transition-state theory on r2SCAN+rVV10 run on single adatom of Mo on Ru(0001) with one quarter of its top-layer sites taken by Ni (remark: not checked against measurements; the added element's arrangement is assumed) finished: rate constant k_hop(25 °C) per path, easiest direction = 0.13 s⁻¹, rate constant k_hop(100 °C) per path, easiest direction = 65 s⁻¹, rate constant k_hop(250 °C) per path, easiest direction = 74000 s⁻¹, rate constant k_hop(400 °C) per path, easiest direction = 3.7e+06 s⁻¹
transition-state theory on r2SCAN+rVV10 run on isolated F adatom on Cu(111) (remark: this method missed its lab check on barriers) finished: rate constant k_hop(25 °C) per path, easiest direction = 3.7e+10 s⁻¹, rate constant k_hop(100 °C) per path, easiest direction = 9.3e+10 s⁻¹
transition-state theory on RPBE with PBEsol's prefactor run on isolated Ir adatom on Ir(111) with 0.25 ML of Cr substituted into the surface layer (remark: not checked against measurements; the program warned about an electronic state; the added element's arrangement is assumed) finished: rate constant k_hop(25 °C) per path, easiest direction = 33000 s⁻¹, rate constant k_hop(100 °C) per path, easiest direction = 1.2e+06 s⁻¹, rate constant k_hop(250 °C) per path, easiest direction = 7.8e+07 s⁻¹, rate constant k_hop(400 °C) per path, easiest direction = 7.7e+08 s⁻¹
transition-state theory on r2SCAN+rVV10 run on a single Mo adatom on W(110) under 3% of biaxial tension (remark: not checked against measurements) finished: rate constant k_hop(25 °C) per path, easiest direction = 0.0075 s⁻¹, rate constant k_hop(100 °C) per path, easiest direction = 5.9 s⁻¹, rate constant k_hop(250 °C) per path, easiest direction = 12000 s⁻¹, rate constant k_hop(400 °C) per path, easiest direction = 790000 s⁻¹
transition-state theory on HSE06//r2SCAN+rVV10 with r2SCAN+rVV10's prefactor run on isolated Ir atom on Cl–Si(111) with one Cl bonded to every outermost Si atom (remark: the same calculation in r2SCAN+rVV10 missed its lab check on barriers; it lies within the top layers, so is no ordinary adatom; the saddle lies beneath the surface; may depend on the cell and k-mesh) finished: rate constant k_hop(25 °C) per path, easiest direction = 99000 s⁻¹, rate constant k_hop(100 °C) per path, easiest direction = 3e+06 s⁻¹, rate constant k_hop(250 °C) per path, easiest direction = 1.4e+08 s⁻¹, rate constant k_hop(400 °C) per path, easiest direction = 1.2e+09 s⁻¹
transition-state theory on rev-vdW-DF2 with r2SCAN+rVV10's prefactor run on single Cu adatom on monolayer h-BN (remark: the same calculation in r2SCAN+rVV10 missed its lab check on barriers) finished: rate constant k_hop(25 °C) per path, easiest direction = 5.3e+10 s⁻¹
transition-state theory on r2SCAN+rVV10 with rev-vdW-DF2's prefactor run on F adatom on bare TiN(111), Ti-terminated (remark: this method missed its lab check on barriers; the program warned about an electronic state; the slab's magnetism may be an artefact) finished: rate constant k_hop(25 °C) per path, easiest direction = 380000 s⁻¹, rate constant k_hop(100 °C) per path, easiest direction = 1e+07 s⁻¹, rate constant k_hop(250 °C) per path, easiest direction = 4.3e+08 s⁻¹, rate constant k_hop(400 °C) per path, easiest direction = 3.4e+09 s⁻¹
transition-state theory on rev-vdW-DF2 with r2SCAN+rVV10's prefactor run on Cu/H/Ge(100)-(2×1) (single Cu adatom, one H per dimer atom) (remark: the same calculation in r2SCAN+rVV10 missed its lab check on barriers; the adatom is metastable, as it's lower once it enters or rearranges the surface; the prefactor is assumed, and may be tenfold off; only a scale, as the barrier is under 3 kT) finished: rate constant k_hop(25 °C) per path, easiest direction = 1.4e+11 s⁻¹, rate constant k_hop(100 °C) per path, easiest direction = 2.4e+11 s⁻¹, rate constant k_hop(250 °C) per path, easiest direction = 4.3e+11 s⁻¹, rate constant k_hop(400 °C) per path, easiest direction = 5.9e+11 s⁻¹
transition-state theory on RPBE with r2SCAN+rVV10's prefactor run on a single Cu adatom on Mo(110) under 1.5% of biaxial tension (remark: not checked against measurements) finished: rate constant k_hop(25 °C) per path, easiest direction = 2.7e+08 s⁻¹, rate constant k_hop(100 °C) per path, easiest direction = 1.4e+09 s⁻¹, rate constant k_hop(250 °C) per path, easiest direction = 9.4e+09 s⁻¹, rate constant k_hop(400 °C) per path, easiest direction = 2.7e+10 s⁻¹
transition-state theory on PBEsol with r2SCAN+rVV10's prefactor run on a single Cl adatom on Pt(111) (remark: the same calculation in r2SCAN+rVV10 missed its lab check on barriers) finished: rate constant k_hop(25 °C) per path, easiest direction = 5.7e+06 s⁻¹, rate constant k_hop(100 °C) per path, easiest direction = 1e+08 s⁻¹, rate constant k_hop(250 °C) per path, easiest direction = 2.8e+09 s⁻¹, rate constant k_hop(400 °C) per path, easiest direction = 1.7e+10 s⁻¹
transition-state theory on RPBE with r2SCAN+rVV10's prefactor run on isolated Mo adatom on Ag(111) (remark: the same calculation in r2SCAN+rVV10 missed its lab check on barriers; only a scale, as the barrier is under 3 kT) finished: rate constant k_hop(25 °C) per path, easiest direction = 4e+11 s⁻¹, rate constant k_hop(100 °C) per path, easiest direction = 5e+11 s⁻¹, rate constant k_hop(250 °C) per path, easiest direction = 6.3e+11 s⁻¹, rate constant k_hop(400 °C) per path, easiest direction = 7.2e+11 s⁻¹
transition-state theory on PBEsol with r2SCAN+rVV10's prefactor run on isolated Cl adatom on Al(111) (remark: the same calculation in r2SCAN+rVV10 missed its lab check on barriers; only a scale, as the barrier is under 3 kT) finished: rate constant k_hop(250 °C) per path, easiest direction = 1.9e+11 s⁻¹, rate constant k_hop(400 °C) per path, easiest direction = 3e+11 s⁻¹